First-principles data

PBE+U gives tetragonal Cu8Ti4Gd (space group I4/mmm, #139) a formation energy from the elements of -0.06 eV atom⁻¹. PET-OMat-S (machine-learned potential) gives hexagonal CoTiGe (space group P-62m, #189) a formation energy from the elements of -0.60 eV atom⁻¹. MACE-MPA-0 (machine-learned potential) predicts that SnSi3O8 (space group Cmmm) has a formation energy from the elements of -2.43 eV atom⁻¹. PW91 predicts that orthorhombic Zn3CaO4 (space group Amm2, #38) (remark: doubtful: it includes the strain energy of another functional's geometry) has a formation energy from the elements of -1.75 eV atom⁻¹.